Simulation summary

Calculations on F in an interstitial position complexed with H in an interstitial position in monoclinic HfO2 (in its lowest form at each charge) with DFT-r2SCAN (remark: not checked against measurements) yield an E(1+/0) - E_VBM of 0.33 eV, a pressure coefficient of the (+1/0) transition level relative to the valence band maximum of 24 meV/GPa and a pressure coefficient of the energy separation from the (+1/0) level up to the CBM of -19 meV/GPa.

With DD-RSH-CAM, we obtain for Cl on As's site in zinc-blende GaAs in F-43m (remark: spin-orbit coupling matters here, and is left out) an E(2+/0) - E_VBM of 1.10 eV and an E_CBM - E(2+/0) of 0.47 eV.

Calculations on Ni substituting for C in beta-SiC with DD-RSH-CAM (remark: less sure for a partly filled d or f shell; this method missed its lab check) yield an E(2+/1+) - E_VBM of 1.80 eV, an E_CBM - E(2+/1+) of 0.64 eV, an E(1+/0) - E_VBM of 2.18 eV and a donor ionization energy (1+/0) of 0.27 eV.

Calculations on a single Ag atom adsorbed on a suspended h-BN monolayer with dielectric-dependent range-separated hybrid r²SCAN (remark: such values missed their lab check) yield an E(1+/0) - E_VBM of 2.33 eV and a CTL (+1/0) w.r.t. vacuum of -5.52 eV.

Calculations on substitutional CN on the Te site in a freestanding 2H-MoTe2 monolayer with dielectric-dependent range-separated hybrid r²SCAN (remark: the defect holds the carrier little better than the perfect sheet does; such values missed their lab check) yield an E(1-/2-) - E_VBM of 2.00 eV, an E_CBM - E(1-/2-) of -0.09 eV and a CTL (-1/-2) w.r.t. vacuum of -3.40 eV.

Calculations on Ru substituting for Zr in monoclinic ZrO2 (net spin 2 μB at charge 0 and 1 μB at charge -1) with DFT-HSE06 yield an acceptor ionization energy (0/1-) of 2.77 eV and an E_CBM - E(0/1-) of 2.52 eV.

Calculations on Pb substituting for Si in alpha-Si3N4 in No. 159 (on the 6c site with 4 N neighbours at a mean 1.74 Å) with DFT-HSE06 (remark: spin-orbit coupling matters here, and is left out; the host's gap may be too narrow) yield an E(0/2-) - E_VBM of 3.36 eV and an E_CBM - E(0/2-) of 2.77 eV.

With DFT-HSE06, we obtain for N in an interstitial position in zinc-blende AlP (remark: a lower state may be missing; a charge may not be stable; this method missed its lab check) an E(2+/1+) - E_VBM of 0.25 eV, an E_CBM - E(2+/1+) of 2.04 eV, an E(1+/0) - E_VBM of 0.46 eV and a donor ionization energy (1+/0) of 1.82 eV.